With r²SCAN, we obtain for CaPr3Ni4 [P-6m2] a modulus of rigidity of 16 GPa and a Young's modulus of 42 GPa. Calculations on CsPrS2 [R-3m] with r2SCAN+rVV10 yield a formation energy of -2.12 eV atom⁻¹. With r²SCAN, we obtain for the (010) surface of YSbO4 [C2/c] an ionisation energy of 7.84 eV. Calculations on the (01-12) surface of Sc3CN [P3m1] with r²SCAN yield a surface energy γ of 1.24 J m-2. Calculations on the (0001) surface of BiCuTe2 [P3m1] with r²SCAN yield a surface energy γ of 0.14 J m-2. Calculations on ZnTeO4 [P2/c] with G0W0 from r2SCAN (with r2SCAN's spin-orbit coupling added) yield a calculated direct QP gap (G₀W₀+SOC) of 3.51 eV and a calculated ΔEg (direct minus fundamental, SOC-corrected G0W0) of 0.34 eV. With a photodiode's simulation (drift-diffusion, with HSE06's gap and AMSET on r2SCAN's bands), we obtain for chalcopyrite CuBSe2 (wavelength: 412, thickness: 2000, diameter: 80, bias: 5, gap: HSE06, bands: semilocal) a photodiode f_3dB of 10.83 GHz, a quantum efficiency at a wavelength of 412 nm of 88 %, an efficiency-bandwidth product of 9.48 GHz and a saturation current density J_sat of 1193.6 A/cm². With r2SCAN+U, we obtain for VO(AsO4) [P4/n] a low-frequency dielectric constant of 13.3. Calculations on Sr2AgInP2H2 [P-4m2] with HSE06 yield a calculated direct band gap of 1.20 eV. With r²SCAN, we obtain for claudetite I (As2O3) a high-frequency dielectric constant ε∞ (r2SCAN) of 3.75. Calculations on MgBe5As2Se3 [Imm2] with r2SCAN+rVV10 yield a calculated band gap of 1.51 eV. Calculations on Ba10AgAuV6O24 [P-3] (temperature: 300) with r2SCAN+U yield a lattice thermal conductivity along the most conductive direction at 300 K (BTE, r2SCAN+U) of 0.79 W m-1 K-1, an average κL at 300 K without isotope scattering (r2SCAN+U, phonon BTE) of 0.67 W m-1 K-1, a Γ_4ph/Γ_total of heat-carrying phonons at 300 K (r2SCAN+U, BTE) of 13.8 %, a thermal-conductivity-weighted median phonon mean free path Λ50 at 300 K (Boltzmann transport, r2SCAN with Hubbard U) of 12.4 nm, a r2SCAN+U phonon thermal conductivity in the a direction at 300 K from Boltzmann transport theory of 0.61 W m-1 K-1 and a lattice thermal conductivity along the b axis at 300 K (BTE, r2SCAN+U) of 0.61 W m-1 K-1.